Calculated properties

Q: What does DFT (r2SCAN) give for BaO4ScSr in I4mm, #107?
A: The net spin moment is 0.14 μB per atom.

Task: estimate the r²SCAN+U+rVV10 result for Cl9Cr2Tl3 in P6_3/mmc, #194.
Answer: net spin moment 0.00 μB per atom

Task: estimate the r²SCAN+rVV10 result for TlCu2MnTe4 in I-42m.
Answer: net spin moment 0.50 μB per atom

Task: estimate the DFT (r2SCAN) result for Cu2FeIn2PdZr2 in P-4m2, #115.
Answer: net spin moment 0.00 μB per atom

Q: What does r²SCAN+rVV10 give for Rb2NaCu2Cl6 in C2/m?
A: The net spin moment is 0.09 μB per atom.

Task: estimate the DFT (r2SCAN) result for Pt9RhSc2 in P4/mmm, #123.
Answer: net spin moment 0.21 μB per atom

Q: What does DFT (r2SCAN) give for Ca3Cu2Mn2Sb4 in P-3m1, #164?
A: The net spin moment is 0.00 μB per atom.

Q: What does r²SCAN+rVV10 give for Tl2Cr2GeSe6 in C2/m?
A: The net spin moment is 0.00 μB per atom.

Task: estimate the DFT (r2SCAN) result for C3S3Ti4V2 in C2/c, #15.
Answer: net spin moment 0.00 μB per atom

Task: estimate the DFT (r2SCAN) result for FrO8Ru2 in R-3m, #166.
Answer: net spin moment 0.09 μB per atom

Q: What does r²SCAN+U+rVV10 give for Co3NiO8 in R-3m, #166?
A: The net spin moment is 0.00 μB per atom.

Q: What does DFT (r2SCAN) give for Fe4PdV in F-43m, #216?
A: The net spin moment is 1.36 μB per atom.